Compound	Symmetry	System	Functional	E_surf [J m-2]
monoclinic STO (1 0 0)	P2_1/m, #11	5.4 Å film	GGA-PBEsol	0.74